Q: What does SevenNet-l3i5+D3(BJ) (machine-learned potential) give for Ga4NP3 [P-4m2]?
A: The volume is 17.6 Å^3/atom.